At the HSE06 level, interstitial O atom in the vicinity of the a-La2O3/a-SiO2 interface (2.7 Å into the amorphous La2O3 from interface 1, bonded to 2 La + 1 O at charge 0, bonded to 3 La + 1 Si at charge -2, Fermi level at the VBM of amorphous La2O3, against O2 molecules) (remark: one site in one model; not checked against measurements) shows a formation energy (charge 0) of 0.01 eV and a formation energy (charge -1) of 1.94 eV.
At the HISS level, As_In near the HfO2/In-terminated InAs(001) interface (3.5 Å into the InAs from interface 2, the lower cation-terminated (001) face of InAs against HfO2, at a site bonded to 4 As, Fermi level at the VBM of InAs, against grey As and tetragonal In) (remark: one site in one model; a hybrid's energy for a metal is a doubtful reference; not checked against measurements) shows a formation energy (charge +2) of 1.07 eV, a formation energy (charge +1) of 1.77 eV and a formation energy (charge 0) of 2.37 eV.
At the r2SCAN+rVV10//rev-vdW-DF2 level, SiCl2I adsorbed on Si/Ti-terminated Ti5Si3(0001) (remark: the same calculation in rev-vdW-DF2 missed its lab check; run without spin, with rev-vdW-DF2's change with spin added; the program warned about an electronic state) shows a formation energy (against HCl(g), SiH4(g), HI(g) and H2(g)) of -5.41 eV.
At the HSE06 (relaxed in HSE06) level, interstitial H in non-crystalline In-La oxide of metal ratio In:La = 5:1 (mean over sites, Fermi level at the conduction band minimum, against ½H2) (remark: a learned potential made the glass; not checked against measurements) shows a formation energy (charge +1) of -0.77 eV and a formation energy (charge -1, counting only the hydride at -1) of 1.14 eV.
At the rev-vdW-DF2 level, Al(CH3CH(CH2)CH3)2 on the Al termination of Ni2Al3(10-11) (remark: this method missed its lab check) shows a formation energy (against Al(s), CH4(g) and H2(g)) of 3.91 eV.
According to optB88-vdW//rev-vdW-DF2, SiHI2 adsorbed on Ru/Si-terminated CsCl-type RuSi(110) precovered with 6.2 CO per nm² (0.97 nm² cell) (remark: the same calculation in rev-vdW-DF2 missed its lab check on clean surfaces) has a formation energy (against HI(g), SiH4(g) and H2(g)) of -2.70 eV and a change in adsorption energy from the clean surface (positive if weaker) of 0.74 eV.
At the r2SCAN+rVV10//rev-vdW-DF2 level, Al(CH3)2 adsorbed on the Al-terminated (110) face of Al3Ti after preadsorption of 3.6 N(CH3)2 species per nm² (1.4 nm² cell) (remark: the same calculation in rev-vdW-DF2 missed its lab check on clean surfaces; the layer rearranges into a higher form than its reference, and a lower one may exist; an adsorbed state may be short-lived) shows a formation energy (against Al(s), CH4(g) and H2(g)) of 0.89 eV and a change in adsorption energy from the clean surface (positive if weaker) of 0.39 eV.
According to r2SCAN+rVV10//rev-vdW-DF2, C2H5 adsorbed on Ru(0001) precovered with 1.3 cod per nm² (1.59 nm² cell, cod: 1,5-cyclooctadiene) (remark: the same calculation in rev-vdW-DF2 missed its lab check on clean surfaces) has a formation energy (against CH4(g) and H2(g)) of 0.95 eV.
According to HSE06, V_Ge near the interface of HfO2-capped SiO2 on Si0.75Ge0.25(001) strained to Si (1.7 Å into the Si0.75Ge0.25 from interface 4, the lower (001) face of Si0.75Ge0.25 against SiO2, at a site bonded to 4 Si, Fermi level at the VBM of Si0.75Ge0.25, against Ge) (remark: one site in one model; includes a wider rearrangement of the stack; the defect moves or rebonds away from this site; not checked against measurements) has a formation energy (charge 0) of 1.06 eV and a formation energy (charge -1) of 2.34 eV.
At the RPBE//rev-vdW-DF2 level, SiH2I adsorbed on Co/Si-terminated CoSi(100) precovered with 5.1 I per nm² (1.17 nm² cell) (remark: the same calculation in rev-vdW-DF2 missed its lab check on clean surfaces; the search may have missed a lower arrangement of the layer) shows a formation energy (against SiH4(g), HI(g) and H2(g)) of 0.71 eV and a change in adsorption energy from the clean surface (positive if weaker) of 2.49 eV.
At the optB88-vdW//rev-vdW-DF2 level, Hf(NH3)Cl adsorbed on Hf/N-terminated HfN(100) (remark: the same calculation in rev-vdW-DF2 missed its lab check) shows a formation energy (against Hf(s), HCl(g), NH3(g) and H2(g)) of -2.14 eV.
According to RPBE//rev-vdW-DF2, CH3CHI adsorbed on PF3-precovered Ir(111) with 2.9 PF3 per nm² (1.03 nm² cell) (remark: the same calculation in rev-vdW-DF2 missed its lab check on clean surfaces; an adsorbed state may be short-lived) has a formation energy (against CH4(g), HI(g) and H2(g)) of 2.38 eV.